Simulation summary

rev-vdW-DF2 predicts that the activated complex for hydrogen diffusion into the aluminum-terminated (110) face of Al$_{3}$Ti (H overlayer of areal density 10.0 nm⁻² (7 atoms per cell), most weakly held atom between its optimal sites on the surface and no more than 2.15 Å beneath it, remainder left adsorbed) has a lower frequency of the two H modes orthogonal to the reaction coordinate in a rigid host of 871 cm-1 and a vibrational wavenumber of H in the frozen host (upper of two modes normal to the path) of 1905 cm-1.

r²SCAN gives an additional H atom in a-Ru$_{80}$P$_{20}$ (most stable position in a single cell, ruthenium neighbors at 1.81, 1.87, 1.90 and 2.08 Å) (remark: a learned potential made the glass) a H vib. freq. (lowest of 3, fixed host) of 635 cm-1, a ν$_{2}$ of H (fixed host, ν$_{1}$ ≤ ν$_{2}$ ≤ ν$_{3}$) of 990 cm-1 and a vibrational frequency ν$_{max}$ of H (highest of 3 modes, fixed host) of 1171 cm-1.

rev-vdW-DF2 predicts that surface-bound atomic hydrogen on molybdenum (111) (8 H* per cell, areal density 15.5 nm⁻², weakest-binding H at its minimum-energy site, other H* staying adsorbed) has a frozen-host frequency of the lowest-lying of the three vibrational modes of the hydrogen atom of 406 cm-1, a ν$_{mid}$(H) (middle of 3 modes, fixed host) of 1135 cm-1 and a vibrational wavenumber of H in the frozen host (highest of its three modes) of 1335 cm-1.

rev-vdW-DF2 predicts that H in a subsurface interstice of ferromagnetic Ni(111) (weakest-bound of 5 H_ads per cell (10.5 nm⁻²) taken to its lowest-energy site with depth between 2.15 and 4.3 Å, the rest remaining H_ads) has a frozen-host frequency of the lowest-lying of the three vibrational modes of the hydrogen atom of 807 cm-1, a ν$_{mid}$(H) (middle of 3 modes, fixed host) of 815 cm-1 and a vibrational wavenumber of H in the frozen host (highest of its three modes) of 826 cm-1.

rev-vdW-DF2 gives H/NiAl(100) (Al-terminated surface) (7 H* per cell, areal density 10.6 nm⁻², weakest-binding H at its minimum-energy site, other H* staying adsorbed) a frozen-host frequency of the lowest-lying of the three vibrational modes of the hydrogen atom of 366 cm-1, a ν$_{mid}$(H) (middle of 3 modes, fixed host) of 456 cm-1 and a vibrational wavenumber of H in the frozen host (highest of its three modes) of 1780 cm-1.

rev-vdW-DF2 gives H in a subsurface interstice of ferromagnetic Co(0001) (weakest-bound of 7 H_ads per cell (14.7 nm⁻²) taken to its lowest-energy site with depth between 2.15 and 4.3 Å, the rest remaining H_ads) a frozen-host frequency of the lowest-lying of the three vibrational modes of the hydrogen atom of 921 cm-1, a ν$_{mid}$(H) (middle of 3 modes, fixed host) of 957 cm-1 and a vibrational wavenumber of H in the frozen host (highest of its three modes) of 965 cm-1.